Calculated properties

We ran r²SCAN+rVV10 on the reaction B-O-H* + Ti(OMe)4 → B-O-Ti(OMe)3* + MeOH (next cycle's ligand exchange; following O-H* + BCl3 → O-BCl2* + HCl and then O-BCl2* + H2O → O-BCl(OH)* + HCl and then O-BCl(OH)* + H2O → O-B(OH)2* + HCl; the grafted B is bonded to one O of the surface) on (101)-oriented alpha-cristobalite SiO2 with a silanol number of 4.9 OH/nm2 (all single silanols) (1.63 nm² cell) and found that its TS bond length of the new H-O bond is 1.22 Å, its TS bond length of the new Ti-O bond is 2.23 Å, its TS bond length of the scissile O-H bond is 1.19 Å, its TS bond length of the scissile Ti-O bond is 2.02 Å and its TS imaginary frequency (lower bound) is 668 cm^-1.